Simulation summary

Crystal; System; Theory; Remark; Result
breakdown of Rh(C2H4)2 already adsorbed on rhodium (100) into Rh(C2H4)* and C2H4*; -; harmonic transition-state theory on RPBE//rev-vdW-DF2; -; "log10 of the forward rate constant in s⁻¹ (200 °C) 11.4; log10 of the forward rate constant in s⁻¹ (300 °C) 11.8; log10 of the forward rate constant in s⁻¹ (400 °C) 12.0; log10 of the backward rate constant in s⁻¹ (300 °C, per site at unit coverages) 9.9"
reaction TiF4* → TiF3* + F* on Al-terminated Al3Ti(110) precovered with 7.1 CH3 per nm²; supercell area of 1.4 nm²; harmonic transition-state theory on rev-vdW-DF2; "this method missed its lab check on clean surfaces' barriers; the surface itself rearranges; the layer rearranges into a lower form than its reference; an adsorbed state may be short-lived; the layer has a lower arrangement that the search missed; counts from the reactant's rearranged layer; the top may be too high, as its layer is in a higher form than the reactant's; the search may have missed a lower arrangement of the layer; the layer is metastable; may be too fast, as any rise to the separated fragments isn't counted"; "log10 of the forward rate constant in s⁻¹ (200 °C) 0.0; log10 of the forward rate constant in s⁻¹ (300 °C) 2.2; log10 of the forward rate constant in s⁻¹ (400 °C) 3.7"
Mo(CH2CHCH2)3(CH2CHCH)* dissociation into Mo(CH2CHCH2)3* and CH2CHCH* on O-precovered Mo(110) (9.1 O/nm²); supercell area of 1.75 nm²; harmonic transition-state theory on RPBE//rev-vdW-DF2; -; "log10 of the forward rate constant in s⁻¹ (200 °C) 8.7; log10 of the forward rate constant in s⁻¹ (300 °C) 9.6; log10 of the forward rate constant in s⁻¹ (400 °C) 10.2; log10 of the backward rate constant in s⁻¹ (300 °C, per site at unit coverages) 2.6"
the reaction Ru(chd)(CO)3* → Ru(cyclo[CH2CHCHCHCHCH])(CO)3* + H* on Al-terminated RuAl(100) precovered with 1.2 chd per nm²; 1.61 nm² cell, chd: 1,3-cyclohexadiene; harmonic transition-state theory on r2SCAN+rVV10//rev-vdW-DF2; "the same calculation in rev-vdW-DF2 missed its lab check on clean surfaces' barriers; may be too fast, as any rise to the separated fragments isn't counted"; "log10 of the forward rate constant in s⁻¹ (200 °C) 0.4; log10 of the forward rate constant in s⁻¹ (300 °C) 2.8; log10 of the forward rate constant in s⁻¹ (400 °C) 4.4"
the reaction CH4* → CH3* + H* on Ni/Si-terminated NiSi(111) precovered with 5.2 CH3 per nm²; 1.16 nm² cell; harmonic transition-state theory on r2SCAN+rVV10//rev-vdW-DF2; the same calculation in rev-vdW-DF2 missed its lab check on clean surfaces' barriers; "log10 of the forward rate constant in s⁻¹ (200 °C) -6.3; log10 of the forward rate constant in s⁻¹ (300 °C) -3.4; log10 of the forward rate constant in s⁻¹ (400 °C) -1.3; log10 of the backward rate constant in s⁻¹ (300 °C, per site at unit coverages) 5.8; log10 of the reaction probability per collision from the gas (300 °C, if the layer doesn't block it) -15.0"
step CoH* + H* ⟶ H2* + Co* on the mixed Co/Si-terminated CoSi2(110) slab; -; harmonic transition-state theory on r2SCAN+rVV10//rev-vdW-DF2; "the same calculation in rev-vdW-DF2 missed its lab check on barriers; only an estimate, as no saddle converged"; "log10 of the forward rate constant in s⁻¹ (200 °C, per site at unit coverages) 9.0; log10 of the forward rate constant in s⁻¹ (300 °C, per site at unit coverages) 9.7; log10 of the forward rate constant in s⁻¹ (400 °C, per site at unit coverages) 10.3; log10 of the backward rate constant in s⁻¹ (300 °C, per site at unit coverages) 10.9"
H abstraction from CH3OH* forming CH3O* and H* on Ir(111) functionalized with 1.9 acac per nm²; 1.61 nm² cell, acac: acetylacetonate; harmonic transition-state theory on r2SCAN+rVV10//rev-vdW-DF2; "the same calculation in rev-vdW-DF2 missed its lab check on clean surfaces' barriers; the barrier may be too high, as the path starts above the reactants' lowest state"; "log10 of the forward rate constant in s⁻¹ (200 °C) 5.9; log10 of the forward rate constant in s⁻¹ (300 °C) 7.2; log10 of the forward rate constant in s⁻¹ (400 °C) 8.1; log10 of the backward rate constant in s⁻¹ (300 °C, per site at unit coverages) 6.8"
reaction Ru(CH3C(O)CHC(CH2)O)(acac)(CO)2* → Ru(acac)(CO)2* + CH3C(O)CHC(CH2)O* on Ru(0001); acac: acetylacetonate; harmonic transition-state theory on rev-vdW-DF2; "this method missed its lab check on barriers; the barrier may be far too high, as the top wasn't joined to the reactant; no saddle, as the path falls straight to the products"; "log10 of the forward rate constant in s⁻¹ (200 °C) 7.4; log10 of the forward rate constant in s⁻¹ (300 °C) 8.4; log10 of the forward rate constant in s⁻¹ (400 °C) 9.0"
CNH2* → CNH* + H* on θ-CuAl2(101) (Al/Cu-terminated); -; harmonic transition-state theory on RPBE//rev-vdW-DF2; -; "log10 of the forward rate constant in s⁻¹ (200 °C) 4.2; log10 of the forward rate constant in s⁻¹ (300 °C) 5.8; log10 of the forward rate constant in s⁻¹ (400 °C) 7.0; log10 of the backward rate constant in s⁻¹ (300 °C, per site at unit coverages) 3.2"
SiH2Cl2* → SiHCl2* + H*, Co/Si-terminated CoSi(100), 0.6 iPr-dad nm⁻² precoverage; 1.56 nm² cell, iPr-dad: 1,4-diisopropyl-1,4-diazabutadiene; harmonic transition-state theory on rev-vdW-DF2; "this method missed its lab check on clean surfaces' barriers; an adsorbed state may be short-lived"; "log10 of the forward rate constant in s⁻¹ (200 °C) 10.6; log10 of the forward rate constant in s⁻¹ (300 °C) 11.1; log10 of the forward rate constant in s⁻¹ (400 °C) 11.4"
CCHCHCC* fragmentation step giving CHCHC* + C2* on a Ti5Si3(0001) slab with an Si/Ti mixed termination; -; harmonic transition-state theory on optB88-vdW//rev-vdW-DF2; "the same calculation in rev-vdW-DF2 missed its lab check on barriers; the program warned about an electronic state"; "log10 of the forward rate constant in s⁻¹ (200 °C) 2.3; log10 of the forward rate constant in s⁻¹ (300 °C) 4.2; log10 of the forward rate constant in s⁻¹ (400 °C) 5.5"
reaction Al(N(CH3)2)I* → Al(N(CH3)2)* + I* on Al/Cu-terminated η2-CuAl(001) (axes b < c < a); -; harmonic transition-state theory on RPBE//rev-vdW-DF2; -; "log10 of the forward rate constant in s⁻¹ (200 °C) 7.3; log10 of the forward rate constant in s⁻¹ (300 °C) 8.2; log10 of the forward rate constant in s⁻¹ (400 °C) 8.8; log10 of the backward rate constant in s⁻¹ (300 °C, per site at unit coverages) 9.9"
the reaction NiCl2* → NiCl* + Cl* on Al/Ni-terminated NiAl(110) precovered with 22.4 Ni per nm²; 0.94 nm² cell; harmonic transition-state theory on rev-vdW-DF2; "this method missed its lab check on clean surfaces' barriers; the surface itself rearranges; the layer rearranges into a higher form than its reference, and a lower one may exist; an adsorbed state may be short-lived; the saddle has no imaginary mode on a rigid slab; the program warned about an electronic state; the saddle is mainly another motion than the bond's breaking"; "log10 of the forward rate constant in s⁻¹ (200 °C) 9.7; log10 of the forward rate constant in s⁻¹ (300 °C) 10.1; log10 of the forward rate constant in s⁻¹ (400 °C) 10.5"
reaction Ni(tmeda)(C2H5)Cl* → Ni(tmeda)Cl* + C2H5* on Al-terminated Ni2Al3(10-11); tmeda: tetramethylethylenediamine; harmonic transition-state theory on rev-vdW-DF2; "this method missed its lab check on barriers; a bond is so stretched that an adsorbate may be little more than its pieces; a pose with a barely broken bond is lower"; "log10 of the forward rate constant in s⁻¹ (200 °C) 9.7; log10 of the forward rate constant in s⁻¹ (300 °C) 10.2; log10 of the forward rate constant in s⁻¹ (400 °C) 10.6"
surface reaction N2H4* + F* ⟶ NH2NH* + HF* on the Hf/N-terminated HfN(100) slab; -; harmonic transition-state theory on optB88-vdW//rev-vdW-DF2; "the same calculation in rev-vdW-DF2 missed its lab check on barriers; freeing the products takes more than this barrier; a lower minimum lies just before the saddle; probably too high; no saddle, and the path may rise further; a reactant or product has no intact minimum"; "log10 of the forward rate constant in s⁻¹ (200 °C, per site at unit coverages) -0.9; log10 of the forward rate constant in s⁻¹ (300 °C, per site at unit coverages) 1.7; log10 of the forward rate constant in s⁻¹ (400 °C, per site at unit coverages) 3.6"
H transfer to the surface (SiH3N(CH3)2* → SiH2N(CH3)2* + H*) on the Si-terminated (112) slab of tetragonal MoSi2 with a preadsorbed Br layer of 6.5 atoms nm⁻²; supercell area of 1.24 nm²; harmonic transition-state theory on RPBE//rev-vdW-DF2; "the surface itself rearranges; the layer rearranges into a higher form than its reference, and a lower one may exist; the layer has a lower arrangement that the search missed; may be too fast, as any rise to the separated fragments isn't counted; the reactant is unbound in this method, so this means little"; "log10 of the forward rate constant in s⁻¹ (200 °C) 11.0; log10 of the forward rate constant in s⁻¹ (300 °C) 11.6; log10 of the forward rate constant in s⁻¹ (400 °C) 12.0"
the reaction ScBr3* → ScBr2* + Br* on Al/Sc-terminated Al3Sc(111) precovered with 5.2 C2H5 per nm²; 1.16 nm² cell; harmonic transition-state theory on RPBE//rev-vdW-DF2; "the layer rearranges into a higher form than its reference, and a lower one may exist; getting through the layer probably has a higher barrier; may be too fast, as any rise to the separated fragments isn't counted"; "log10 of the forward rate constant in s⁻¹ (200 °C) -7.5; log10 of the forward rate constant in s⁻¹ (300 °C) -4.0; log10 of the forward rate constant in s⁻¹ (400 °C) -1.7; log10 of the reaction probability per collision from the gas (300 °C, if the layer doesn't block it) -19.3"